Simulation summary

At the strained cells' levels (r2SCAN, without spin-orbit coupling) level, Tl2SeS (space group Fmmm) (temperature: 600, bands: hse06, carriers: holes, doping: 19) shows a holes' deformation potential of 4.3 eV.